Simulation summary

compound, symmetry, case, theory, average DOS within approximately ±0.2 eV of the Fermi level [states/eV per atom]
Mg1 Ti1 Zr2, P4/mmm, "(110) slab, thickness t = 6.4 Å", HISS, 1.071
As3 Ba2 La4 N2, I4/mmm, "(101) slab, thickness t = 14.3 Å", r²SCAN+SOC, 0.326